{"compound": "amorphous SiO2 with 4.1 OH/nm²", "system": "reaction [C4H7O2]* + HfCp(NMe2)3 → NMe2* + [C4H7O2]Hf(C5H5)(NMe2)2 (HfCp(NMe2)3 = (cyclopentadienyl)tris(dimethylamido)hafnium) at a full inhibitor layer of butanoic acid (bound by nPrCOOH + OH* → C4H7O2* + H2O; 3.4 per nm²), less one molecule per cell,, in-plane cell area 1.45 nm², pressure of the gas 10 Pa", "method": "transition-state theory on r2SCAN+rVV10", "remark": "not checked against measurements; a higher saddle may lie on the way; an unconfirmed saddle; one patch of a glass that a learned potential made; the by-product is still bonded; the separated products may be too high; the slab has a lower form; with estimated vibrations", "base-10 logarithm of the per-site net rate in s⁻¹ at 150 °C, assuming no competing reactions": -13.1, "base-10 logarithm of the per-site net rate in s⁻¹ at 250 °C, assuming no competing reactions": -11.6, "base-10 logarithm of the per-site net rate in s⁻¹ at 350 °C, assuming no competing reactions": -10.5}